| Crystal | System | Functional | Remark | Result |
|---|---|---|---|---|
| cyclo[CCCHCHCHCH]* + O* → cyclo[CCCCHCHCH]* + OH* on Rh(100) | - | harmonic transition-state theory on optB88-vdW//rev-vdW-DF2 | the same calculation in rev-vdW-DF2 missed its lab check on barriers | log10 of the forward rate constant in s⁻¹ (200 °C, per site at unit coverages) 0.6; log10 of the forward rate constant in s⁻¹ (300 °C, per site at unit coverages) 2.7; log10 of the forward rate constant in s⁻¹ (400 °C, per site at unit coverages) 4.2; log10 of the backward rate constant in s⁻¹ (300 °C, per site at unit coverages) 12.5 |
| SiH3Br* → SiH3* + Br* on Mo(110) | - | harmonic transition-state theory on RPBE//rev-vdW-DF2 | the path may rise further; it probably has a faster way to split; only an estimate, as no saddle converged | log10 of the forward rate constant in s⁻¹ (200 °C) 10.2; log10 of the backward rate constant in s⁻¹ (300 °C, per site at unit coverages) 2.3 |
| reaction Ir(MeCp)(cod)* → Ir(MeCp)* + cod* on Ir(111) precovered with 5.6 NH per nm² | 1.61 nm² cell, cod: 1,5-cyclooctadiene | harmonic transition-state theory on r2SCAN+rVV10//rev-vdW-DF2 | the same calculation in rev-vdW-DF2 missed its lab check on clean surfaces' barriers; the layer has a lower arrangement that the search missed; the search may have missed a lower arrangement of the layer; the path may rise further; only an estimate, as no saddle converged; may be too fast, as any rise to the separated fragments isn't counted | log10 of the forward rate constant in s⁻¹ (200 °C) -10.5; log10 of the forward rate constant in s⁻¹ (300 °C) -6.2; log10 of the forward rate constant in s⁻¹ (400 °C) -3.2; log10 of the reaction probability per collision from the gas (300 °C, if the layer doesn't block it) -13.1 |
| reaction Pt(Cp)* + O* → Pt* + cyclo[CH(O)CHCHCHCH]* on Pt(111) | - | harmonic transition-state theory on r2SCAN+rVV10//rev-vdW-DF2 | the same calculation in rev-vdW-DF2 missed its lab check on barriers; the saddle is only one stage's, and another may be higher; a much lower path may exist; DFT didn't follow the whole path | log10 of the forward rate constant in s⁻¹ (200 °C, per site at unit coverages) -4.6; log10 of the forward rate constant in s⁻¹ (300 °C, per site at unit coverages) -1.8; log10 of the forward rate constant in s⁻¹ (400 °C, per site at unit coverages) 0.2; log10 of the backward rate constant in s⁻¹ (300 °C, per site at unit coverages) 1.6 |
| reaction Ru(acac)2(CO)2* + O* → Ru(CH3C(O)CHC(CH2)O)(acac)(CO)2* + OH* on Ru(0001) precovered with 5.0 O per nm² | 1.59 nm² cell, acac: acetylacetonate | harmonic transition-state theory on r2SCAN+rVV10//rev-vdW-DF2 | the same calculation in rev-vdW-DF2 missed its lab check on clean surfaces' barriers; may be too fast, as any rise to the separated fragments isn't counted | log10 of the forward rate constant in s⁻¹ (200 °C, per site at unit coverages) 2.4; log10 of the forward rate constant in s⁻¹ (300 °C, per site at unit coverages) 4.3; log10 of the forward rate constant in s⁻¹ (400 °C, per site at unit coverages) 5.6 |
| the reaction Al(Me-amd)Cl* → AlCl* + Me-amd* on Al-terminated Ni2Al3(10-11) | Me-amd: N,N'-dimethylacetamidinate | harmonic transition-state theory on RPBE//rev-vdW-DF2 | - | log10 of the forward rate constant in s⁻¹ (200 °C) 7.8; log10 of the forward rate constant in s⁻¹ (300 °C) 8.9; log10 of the forward rate constant in s⁻¹ (400 °C) 9.7; log10 of the backward rate constant in s⁻¹ (300 °C, per site at unit coverages) 2.6 |
| reaction Al(CH3)3* → Al(CH3)2* + CH3* on Al-terminated γ-TiAl(110) precovered with 17.5 Al per nm² | 1.37 nm² surface supercell | harmonic transition-state theory on rev-vdW-DF2 | this method missed its lab check on clean surfaces' barriers; an adsorbed state may be short-lived | log10 of the forward rate constant in s⁻¹ (200 °C) 12.3; log10 of the forward rate constant in s⁻¹ (300 °C) 12.4; log10 of the forward rate constant in s⁻¹ (400 °C) 12.4; log10 of the backward rate constant in s⁻¹ (300 °C, per site at unit coverages) 10.0 |
| the reaction SiFCH3* → SiCH3* + F* on Co/Si-terminated CoSi2(110) | - | harmonic transition-state theory on rev-vdW-DF2 | this method missed its lab check on barriers | log10 of the forward rate constant in s⁻¹ (200 °C) 6.1; log10 of the forward rate constant in s⁻¹ (300 °C) 7.3; log10 of the forward rate constant in s⁻¹ (400 °C) 8.0; log10 of the backward rate constant in s⁻¹ (300 °C, per site at unit coverages) 5.1 |
| reaction Si2H6* → 2 SiH3* on Ni/Si-terminated NiSi(111) precovered with 1.7 CH2CHCH2 per nm² | 1.16 nm² surface supercell | harmonic transition-state theory on RPBE//rev-vdW-DF2 | an adsorbed state may be short-lived; it may split as it lands; the saddle has no imaginary mode on a rigid slab; the surface itself rearranges; an earlier saddle may be higher; the reactant is unbound in this method, so this means little | log10 of the forward rate constant in s⁻¹ (200 °C) 6.2; log10 of the forward rate constant in s⁻¹ (300 °C) 6.9; log10 of the forward rate constant in s⁻¹ (400 °C) 7.5 |
| step AlH(CH3)2Cl* + Cu* -> AlH(CH3)Cl* + Cu(CH3)* over Al/Cu-terminated η2-CuAl(001), axes b < c < a | - | harmonic transition-state theory on r2SCAN+rVV10//rev-vdW-DF2 | the same calculation in rev-vdW-DF2 missed its lab check on barriers; the saddle is only one stage's, and another may be higher; DFT didn't follow the whole path | log10 of the forward rate constant in s⁻¹ (200 °C, per site at unit coverages) 6.0; log10 of the forward rate constant in s⁻¹ (300 °C, per site at unit coverages) 7.1; log10 of the forward rate constant in s⁻¹ (400 °C, per site at unit coverages) 7.8; log10 of the backward rate constant in s⁻¹ (300 °C, per site at unit coverages) 1.3 |
| reaction Sc(acac)3* → Sc(CH3C(O)CHC(CH2)O)(acac)2* + H* on Al/Sc-terminated Al3Sc(111) precovered with 6.9 H per nm² | 2.03 nm² cell, acac: acetylacetonate | harmonic transition-state theory on optB88-vdW//rev-vdW-DF2 | the same calculation in rev-vdW-DF2 missed its lab check on clean surfaces' barriers; the search may have missed a lower arrangement of the layer; may be too fast, as any rise to the separated fragments isn't counted | log10 of the forward rate constant in s⁻¹ (200 °C) 2.6; log10 of the forward rate constant in s⁻¹ (300 °C) 4.1; log10 of the forward rate constant in s⁻¹ (400 °C) 5.2 |
| reaction ScCp2* → Sc(Cp)* + (Cp)* on Sc/Si-terminated ScSi(010) (axes c < a < b) | - | harmonic transition-state theory on RPBE//rev-vdW-DF2 | DFT didn't follow the whole path | log10 of the forward rate constant in s⁻¹ (200 °C) 2.9; log10 of the forward rate constant in s⁻¹ (300 °C) 4.9; log10 of the forward rate constant in s⁻¹ (400 °C) 6.2; log10 of the backward rate constant in s⁻¹ (300 °C, per site at unit coverages) 9.2 |
| C2H6(ads) → C2H5(ads) + H(ads) on Al/Cu-terminated θ-CuAl2(101) | - | harmonic transition-state theory on RPBE//rev-vdW-DF2 | the reactant is unbound in this method, so this means little | log10 of the forward rate constant in s⁻¹ (200 °C) -6.4; log10 of the forward rate constant in s⁻¹ (300 °C) -3.3; log10 of the forward rate constant in s⁻¹ (400 °C) -1.2 |
| splitting of AlH2(CH2CHCH2)* into AlH2* and CH2CHCH2* on the NiAl(100) surface with aluminum as the outermost layer | - | harmonic transition-state theory on rev-vdW-DF2 | this method missed its lab check on barriers; the saddle has no imaginary mode on a rigid slab; the barrier may be too low, as DFT didn't follow the whole path | log10 of the forward rate constant in s⁻¹ (200 °C) 10.5; log10 of the forward rate constant in s⁻¹ (300 °C) 10.9; log10 of the forward rate constant in s⁻¹ (400 °C) 11.2; log10 of the backward rate constant in s⁻¹ (300 °C, per site at unit coverages) 6.1; log10 of the reaction probability per collision from the gas (300 °C) 0.0 |
| dissociation step Si2H6(ad) → 2 SiH3(ad) on the HfSi(210) slab terminated by Si atoms (lattice constants b < c < a) | - | harmonic transition-state theory on rev-vdW-DF2 | this method missed its lab check on barriers; an adsorbate has partly split | log10 of the forward rate constant in s⁻¹ (200 °C) 6.7; log10 of the forward rate constant in s⁻¹ (300 °C) 7.8; log10 of the forward rate constant in s⁻¹ (400 °C) 8.6 |
| the reaction RuHF4* + H* → RuF4* + H2* on Al/Ru-terminated RuAl(110) | - | harmonic transition-state theory on optB88-vdW//rev-vdW-DF2 | the same calculation in rev-vdW-DF2 missed its lab check on barriers; only an estimate, as no saddle converged | log10 of the forward rate constant in s⁻¹ (200 °C, per site at unit coverages) 0.1; log10 of the forward rate constant in s⁻¹ (300 °C, per site at unit coverages) 2.4; log10 of the forward rate constant in s⁻¹ (400 °C, per site at unit coverages) 4.1; log10 of the backward rate constant in s⁻¹ (300 °C, per site at unit coverages) -1.2 |
| reaction Zr(N(CH3)2)3(Cp)* + H* → Zr(N(CH3)2)3* + CpH* on Si-terminated ZrSi2(021) (axes c < a < b) | - | harmonic transition-state theory on optB88-vdW//rev-vdW-DF2 | the same calculation in rev-vdW-DF2 missed its lab check on barriers; a much lower path may exist; only an estimate, as no saddle converged | log10 of the forward rate constant in s⁻¹ (200 °C, per site at unit coverages) -5.0; log10 of the forward rate constant in s⁻¹ (300 °C, per site at unit coverages) -1.5; log10 of the forward rate constant in s⁻¹ (400 °C, per site at unit coverages) 0.9; log10 of the backward rate constant in s⁻¹ (300 °C, per site at unit coverages) -3.4 |
| reaction Hf(N(CH3)2)4(NH2)* → Hf(HN(CH3)2)(N(CH3)2)3(NH)* on Hf/N-terminated HfN(100) | - | harmonic transition-state theory on r2SCAN+rVV10//rev-vdW-DF2 | the same calculation in rev-vdW-DF2 missed its lab check on barriers | log10 of the forward rate constant in s⁻¹ (200 °C) 1.0; log10 of the forward rate constant in s⁻¹ (300 °C) 3.0; log10 of the forward rate constant in s⁻¹ (400 °C) 4.3; log10 of the backward rate constant in s⁻¹ (300 °C) 4.3 |
| the reaction SiH2I2* → SiHI2* + H* on Si-terminated NiSi2(111) precovered with 5.2 CH2CHCH2 per nm² | 1.15 nm² cell | harmonic transition-state theory on RPBE//rev-vdW-DF2 | the surface itself rearranges; the layer has a lower arrangement that the search missed; the search may have missed a lower arrangement of the layer; the barrier may be too low, as DFT didn't follow the whole path; the reactant is unbound in this method, so this means little | log10 of the forward rate constant in s⁻¹ (200 °C) -3.1; log10 of the forward rate constant in s⁻¹ (300 °C) -0.3; log10 of the forward rate constant in s⁻¹ (400 °C) 1.7 |
| reaction Co(iPr-dad)2* → Co(iPr-dad)* + iPr-dad* on Co/Si-terminated CoSi(100) precovered with 20.5 Co per nm² | 1.56 nm² cell, iPr-dad: 1,4-diisopropyl-1,4-diazabutadiene | harmonic transition-state theory on rev-vdW-DF2 | this method missed its lab check on clean surfaces' barriers; the barrier may be far too high, as the path may not begin at the reactant's lowest pose; the surface itself rearranges; DFT didn't follow the whole path; may be too fast, as any rise to the separated fragments isn't counted | log10 of the forward rate constant in s⁻¹ (200 °C) -20.2; log10 of the forward rate constant in s⁻¹ (300 °C) -14.5; log10 of the forward rate constant in s⁻¹ (400 °C) -10.4; log10 of the reaction probability per collision from the gas (300 °C) 0.0 |
| reaction Si2H6* + Cl* → SiH3SiH2* + HCl* on Si-terminated tetragonal MoSi2(112) precovered with 8.1 Cl per nm² | 1.24 nm² surface supercell | harmonic transition-state theory on rev-vdW-DF2 | this method missed its lab check on clean surfaces' barriers; the surface itself rearranges; the layer has a lower arrangement that the search missed; the barrier may be too high, as the path starts above the reactants' lowest state; the layer rearranges into a higher form than its reference, and a lower one may exist; may include a further rebuilding of the surface | log10 of the forward rate constant in s⁻¹ (200 °C, per site at unit coverages) -7.0; log10 of the forward rate constant in s⁻¹ (300 °C, per site at unit coverages) -3.6; log10 of the forward rate constant in s⁻¹ (400 °C, per site at unit coverages) -1.3 |